Computed values

| formula | case | theory | remark | result |
|---|---|---|---|---|
| fluorine-doped silicate glass (SiOF) with 7 at% F (Si<sub>36</sub>F<sub>8</sub>O<sub>68</sub> supercell) | reaction Si-O + HF → Si-F + H-O of one molecule with one Si-O bond, before reaction, molecule adjacent to a single bond of length 1.63 Å selected for low TS energy, target Si bound to 4 O, departing O bound to 2 Si with a bond angle of 132° | r2SCAN+rVV10 | the glass is a bond-switching model | partial charge of the attacked silicon from Bader analysis 3.28 e; Bader charge on the leaving O atom -1.62 e; Bader charge on the F atom of the molecule -0.79 e; atoms-in-molecules (AIM) net charge of the transferred hydrogen 0.78 e |
| amorphous SiN:H containing 20 at.% hydrogen (modeled as Si<sub>44</sub>N<sub>62</sub>H<sub>26</sub>) | reaction Si-H + NH3 → Si-NH2 + H2 of one molecule with one Si-H bond, at one 1.48 Å bond picked as typical, with the attacked Si bonded to H at 1.48, N at 1.73, N at 1.74 and N at 1.81 Å, and the leaving H to 1 Si, in the product | r2SCAN+rVV10 | the glass is a bond-switching model | partial charge of the attacked silicon from Bader analysis 3.08 e; Bader charge on the N atom of the molecule -1.64 e |
| amorphous SiC:H dielectric whose H atomic fraction is 42% (represented by Si<sub>40</sub>C<sub>44</sub>H<sub>60</sub>) | reaction Si-C + HF → Si-F + H-C of one molecule with one Si-C bond, at one 1.91 Å bond picked for a low product, with the attacked Si bonded to 1 H and 3 C, and the leaving C to 1 H and 3 Si at angles of 101°, 103° and 131° to the bond, with the molecule beside it, before it reacts | r2SCAN+rVV10 | the glass is a bond-switching model | partial charge of the attacked silicon from Bader analysis 2.72 e; Bader charge on the leaving C atom -2.02 e; Bader charge on the F atom of the molecule -0.78 e; atoms-in-molecules (AIM) net charge of the transferred hydrogen 0.71 e |
| organosilicate glass (SiCOH) with 25% of its bridges as Si-CH<sub>2</sub>-Si (Si<sub>32</sub>C<sub>16</sub>O<sub>48</sub>H<sub>32</sub> model) | reaction Si-O + HF → Si-F + H-O of one molecule with one Si-O bond, at the saddle point, single site chosen for low TS energy (bond length 1.63 Å, attacked Si bound to 3 O and 1 C, leaving O bound to 2 Si at 138° to the reacting bond) | r2SCAN+rVV10 | the glass is a bond-switching model; the highest of 2 saddles | partial charge of the attacked silicon from Bader analysis 3.13 e; Bader charge on the leaving O atom -1.56 e; Bader charge on the F atom of the molecule -0.81 e; atoms-in-molecules (AIM) net charge of the transferred hydrogen 0.68 e |
| amorphous SiO<sub>2</sub> (OH/Si = 1/6, modeled as Si<sub>36</sub>O<sub>75</sub>H<sub>6</sub>) | reaction Si-O + HCl → Si-Cl + H-O of one molecule with one Si-O bond, before reaction, molecule adjacent to a single bond of length 1.61 Å selected for low TS energy, target Si bound to 4 O, departing O bound to 2 Si with a bond angle of 140° | r2SCAN+rVV10 | the glass is a bond-switching model | partial charge of the attacked silicon from Bader analysis 3.27 e; Bader charge on the leaving O atom -1.62 e; Bader charge on the Cl atom of the molecule -0.32 e; atoms-in-molecules (AIM) net charge of the transferred hydrogen 0.33 e |
| amorphous SiO2 | reaction Si-O + HBr → Si-Br + H-O of one molecule with one Si-O bond, at one 1.62 Å bond picked for a low product, with the attacked Si bonded to 4 O, and the leaving O to 2 Si at an angle of 143° to the bond, at the transition state | r2SCAN+rVV10 | a learned potential made the glass | partial charge of the attacked silicon from Bader analysis 3.17 e; Bader charge on the leaving O atom -1.53 e; Bader charge on the Br atom of the molecule -0.63 e; atoms-in-molecules (AIM) net charge of the transferred hydrogen 0.63 e |
| methylated silica glass (SiCOH) with three Si atoms for every two methyl groups (simulation cell Si<sub>27</sub>C<sub>18</sub>O<sub>45</sub>H<sub>54</sub>) | reaction Si-O + HF → Si-F + H-O of one molecule with one Si-O bond, for a single Si–O bond of 1.63 Å chosen as representative, the attacked Si having 3 O and 1 C nearest neighbours and the leaving O having 2 Si subtending 145°, molecule adjacent prior to reaction | r2SCAN+rVV10 | the glass is a bond-switching model | partial charge of the attacked silicon from Bader analysis 3.15 e; Bader charge on the leaving O atom -1.64 e; Bader charge on the F atom of the molecule -0.81 e; atoms-in-molecules (AIM) net charge of the transferred hydrogen 0.77 e |
| non-crystalline Si<sub>2</sub>N<sub>2</sub>O | reaction Si-O + HCl → Si-Cl + H-O of one molecule with one Si-O bond, for a single Si–O bond of 1.64 Å chosen as representative, the attacked Si having 1 O and 3 N nearest neighbours and the leaving O having 2 Si subtending 126°, molecule adjacent prior to reaction | r2SCAN+rVV10 | a learned potential made the glass | partial charge of the attacked silicon from Bader analysis 3.11 e; Bader charge on the leaving O atom -1.62 e; Bader charge on the Cl atom of the molecule -0.43 e; atoms-in-molecules (AIM) net charge of the transferred hydrogen 0.41 e |
| amorphous organosilicate dielectric (SiCOH) averaging 0.33 methyl groups per silicon atom (simulated as Si<sub>30</sub>C<sub>10</sub>O<sub>55</sub>H<sub>30</sub>) | reaction Si-O + HCl → Si-Cl + H-O of one molecule with one Si-O bond, after reaction at a typical 1.62 Å bond between the Si under attack (4 O neighbors) and the leaving O (2 Si neighbors, bond angle 137°) | r2SCAN+rVV10 | the glass is a bond-switching model | partial charge of the attacked silicon from Bader analysis 3.20 e; Bader charge on the leaving O atom -1.46 e; Bader charge on the Cl atom of the molecule -0.76 e; atoms-in-molecules (AIM) net charge of the transferred hydrogen 0.64 e |
| amorphous CaMgSi2O6 | reaction Si-O + H2O → Si-OH + H-O of one molecule with one Si-O bond, at one 1.59 Å bond picked as typical, with the attacked Si bonded to 4 O, and the leaving O to 1 Si and 2 Ca at angles of 129° and 130° to the bond, before the molecule comes | r2SCAN+rVV10 | a learned potential made the glass | partial charge of the attacked silicon from Bader analysis 3.23 e; Bader charge on the leaving O atom -1.58 e |
| hydrogenated amorphous silicon carbon nitride (SiCN:H) with 39 at.% H (model composition Si<sub>36</sub>N<sub>22</sub>C<sub>28</sub>H<sub>54</sub>) | reaction Si-CH3 + H2 → Si-H + CH4 of one molecule with one Si-CH3 bond, TS for breaking one 1.87 Å Si-C bond singled out for low TS energy, attacked Si center bearing 2 N and 2 C, outgoing C attached to 3 H and 1 Si with its other bonds 109°, 110° and 114° from the one that breaks | r2SCAN+rVV10 | the glass is a bond-switching model; other bonds change too | partial charge of the attacked silicon from Bader analysis 2.89 e; Bader charge on the leaving C atom -0.48 e; net Bader charge on the reacting molecule's attacking H -0.51 e; atoms-in-molecules (AIM) net charge of the transferred hydrogen 0.10 e |
| amorphous SiOCN containing 11 atomic percent hydrogen (modeled as Si<sub>40</sub>O<sub>40</sub>N<sub>18</sub>C<sub>10</sub>H<sub>14</sub>) | reaction Si-O + H2O → Si-OH + H-O of one molecule with one Si-O bond, at the saddle point, single site chosen for low TS energy (bond length 1.65 Å, attacked Si bound to 2 O and 2 N, leaving O bound to 2 Si at 134° to the reacting bond) | r2SCAN+rVV10 | the glass is a bond-switching model | partial charge of the attacked silicon from Bader analysis 3.18 e; Bader charge on the leaving O atom -1.53 e; Bader charge on the O atom of the molecule -1.41 e; atoms-in-molecules (AIM) net charge of the transferred hydrogen 0.64 e |
| amorphous SiOₓ with x = 1.5 (modelled as Si44O66) | reaction Si-O + H2O → Si-OH + H-O of one molecule with one Si-O bond, at one 1.63 Å bond picked as typical, with the attacked Si bonded to 4 O, and the leaving O to 2 Si at an angle of 156° to the bond, in the product | r2SCAN+rVV10 | the glass is a bond-switching model | partial charge of the attacked silicon from Bader analysis 3.26 e; Bader charge on the leaving O atom -1.46 e; Bader charge on the O atom of the molecule -1.46 e; atoms-in-molecules (AIM) net charge of the transferred hydrogen 0.66 e |
| amorphous SiO_x network with stoichiometry x = 1.75 (represented by Si<sub>40</sub>O<sub>70</sub>) | reaction Si-O + H2O → Si-OH + H-O of one molecule with one Si-O bond, single representative site in the absence of the molecule, bond length 1.62 Å, bond angle 127° at O, nearest neighbors 4 O for the attacked Si and 2 Si for the leaving O | r2SCAN+rVV10 | the glass is a bond-switching model | partial charge of the attacked silicon from Bader analysis 3.26 e; Bader charge on the leaving O atom -1.63 e |
| hydrogenated amorphous silicon (a-Si:H) containing 10% hydrogen (H<sub>12</sub>Si<sub>108</sub> supercell) | reaction Si-Si + H2O → Si-OH + H-Si of one molecule with one Si-Si bond, at one 2.34 Å bond picked as typical, with the attacked Si bonded to 4 Si, and the leaving Si to 4 Si at angles of 106°, 106° and 109° to the bond, at the transition state | r2SCAN+rVV10 | a learned potential made the glass; other bonds change too; the highest of 2 saddles; a higher saddle may lie on the way | partial charge of the attacked silicon from Bader analysis 0.00 e; Bader charge on the leaving Si atom 0.04 e; Bader charge on the O atom of the molecule -1.36 e; atoms-in-molecules (AIM) net charge of the transferred hydrogen -0.30 e |
| non-crystalline silicon oxycarbide containing 9 atom % C but no H (simulation cell Si<sub>42</sub>C<sub>10</sub>O<sub>64</sub>) | reaction Si-O + HF → Si-F + H-O of one molecule with one Si-O bond, before reaction, molecule adjacent to a single bond of length 1.67 Å selected for low TS energy, target Si bound to 4 O, departing O bound to 2 Si with a bond angle of 133° | r2SCAN+rVV10 | the glass is a bond-switching model | partial charge of the attacked silicon from Bader analysis 3.26 e; Bader charge on the leaving O atom -1.61 e; Bader charge on the F atom of the molecule -0.79 e; atoms-in-molecules (AIM) net charge of the transferred hydrogen 0.75 e |
| organosilicate glass (SiCOH) with CH3/Si = 1 (Si<sub>22</sub>C<sub>22</sub>O<sub>33</sub>H<sub>66</sub> model) | reaction Si-CH3 + H2O → Si-OH + CH4 of one molecule with one Si-CH3 bond, at the saddle point for one representative bond, initial d(Si–C) = 1.84 Å, attacked Si bound to 3 O + 1 C, leaving C to 3 H + 1 Si, initial angles to the bond at C = 109°, 111°, 113° | r2SCAN+rVV10 | the glass is a bond-switching model | partial charge of the attacked silicon from Bader analysis 3.19 e; Bader charge on the leaving C atom -0.63 e; Bader charge on the O atom of the molecule -1.40 e; atoms-in-molecules (AIM) net charge of the transferred hydrogen 0.48 e |
| hydrogenated amorphous silicon carbon nitride (SiCN:H) with 21 at.% H (model composition Si<sub>46</sub>N<sub>32</sub>C<sub>26</sub>H<sub>28</sub>) | reaction Si-N + HF → Si-F + H-N of one molecule with one Si-N bond, at one 1.81 Å bond picked for a low transition state, with the attacked Si bonded to 2 N and 2 C, and the leaving N to 3 Si at angles of 95° and 130° to the bond, in the product | r2SCAN+rVV10 | the glass is a bond-switching model | partial charge of the attacked silicon from Bader analysis 2.96 e; Bader charge on the leaving N atom -2.03 e; Bader charge on the F atom of the molecule -0.88 e; atoms-in-molecules (AIM) net charge of the transferred hydrogen 0.48 e |
| hydrogenated silicon-rich silicon nitride (SRN, a-SiN:H, H atomic fraction 13%) represented by Si<sub>52</sub>N<sub>56</sub>H<sub>16</sub> | reaction Si-H + HF → Si-F + H2 of one molecule with one Si-H bond, at one 1.47 Å bond picked as typical, with the attacked Si bonded to 1 H and 3 N, and the leaving H to 1 Si, before the molecule comes | r2SCAN+rVV10 | the glass is a bond-switching model | partial charge of the attacked silicon from Bader analysis 3.01 e; Bader charge on the leaving H atom -0.67 e |
| non-crystalline Zn<sub>2</sub>SiO<sub>4</sub> | reaction Si-O + HF → Si-F + H-O of one molecule with one Si-O bond, at one 1.65 Å bond picked for a low product, with the attacked Si bonded to 4 O, and the leaving O to 1 Si and 2 Zn at angles of 119° and 123° to the bond, in the product | r2SCAN+rVV10 | a learned potential made the glass; other bonds change too; the molecule splits at another bond first | partial charge of the attacked silicon from Bader analysis 3.23 e; Bader charge on the leaving O atom -1.23 e; Bader charge on the F atom of the molecule -0.88 e; atoms-in-molecules (AIM) net charge of the transferred hydrogen 0.60 e |
| non-crystalline La<sub>2</sub>Si<sub>2</sub>O<sub>7</sub> | reaction Si-O + H2O → Si-OH + H-O of one molecule with one Si-O bond, at one 1.62 Å bond picked for a low product, with the attacked Si bonded to 4 O, and the leaving O to 1 Si and 2 La at angles of 100° and 145° to the bond, with the molecule beside it, before it reacts | r2SCAN+rVV10 | a learned potential made the glass; other bonds change too | partial charge of the attacked silicon from Bader analysis 3.22 e; Bader charge on the leaving O atom -1.55 e; Bader charge on the O atom of the molecule -1.34 e; atoms-in-molecules (AIM) net charge of the transferred hydrogen 0.67 e |